{"formula": "Hf3PAs", "sg": "Cmcm, #63", "xc": "GGA-PBEsol", "formation energy per atom [eV/atom]": -0.87}
{"formula": "Cd2Hg2S3Se", "sg": "Pm, #6", "xc": "LDA", "remark": "doubtful: it includes the strain energy of another functional's geometry", "formation energy per atom [eV/atom]": -0.42}
{"formula": "Zn3Hg3Se5Te", "sg": "P3m1, #156", "xc": "GGA-PBEsol", "formation energy per atom [eV/atom]": -0.36}
{"formula": "Ta2AuAl", "sg": "I4/mmm, #139", "xc": "PET-MAD-S 1.6 (machine-learned potential)", "formation energy per atom [eV/atom]": -0.26}
{"formula": "V3Co2", "sg": "C2/c", "xc": "optPBE-vdW", "remark": "doubtful: it includes the strain energy of another functional's geometry", "formation energy per atom [eV/atom]": -0.04}
{"formula": "α-Ta2C", "sg": "P-3m1", "xc": "LDA", "formation energy per atom [eV/atom]": -0.66, "expt.": "formation enthalpy -208.4 kJ/mol (298.15 K)"}
{"formula": "HfZrMo2N4", "sg": "R3m, #160", "xc": "PET-OMat-S (machine-learned potential)", "formation energy per atom [eV/atom]": -0.98}
{"formula": "CaMg2CdTe3Se", "sg": "Cmcm", "xc": "GGA-PBEsol", "formation energy per atom [eV/atom]": -0.93}
{"formula": "Cd2SnO4", "sg": "Fddd, #70", "xc": "HSE06", "remark": "doubtful: it includes the strain energy of another functional's geometry", "formation energy per atom [eV/atom]": -1.21}
{"formula": "wurtz-stannite Cu2HgSiSe4", "xc": "WC", "remark": "doubtful: it includes the strain energy of another functional's geometry", "formation energy per atom [eV/atom]": -0.26}
{"formula": "Ti4RuCu3", "sg": "Pmm2, #25", "xc": "PET-OMat-S (machine-learned potential)", "formation energy per atom [eV/atom]": -0.17}
{"formula": "CsHgAlCl6", "sg": "P312, #149", "xc": "SCAN", "formation energy per atom [eV/atom]": -1.55}
{"formula": "double perovskite Ba2ZnWO6", "xc": "GGA-PBEsol", "formation energy per atom [eV/atom]": -2.57}
{"formula": "YAgO2", "sg": "R-3m, #166", "xc": "SevenNet-l3i5 (machine-learned potential)", "formation energy per atom [eV/atom]": -2.27}
{"formula": "Zr4NbC5", "sg": "I4/m, #87", "xc": "SevenNet-l3i5 (machine-learned potential)", "formation energy per atom [eV/atom]": -0.82}
{"formula": "Sn2TiS2Se4", "sg": "P3m1, #156", "xc": "rVV10", "formation energy per atom [eV/atom]": -0.60}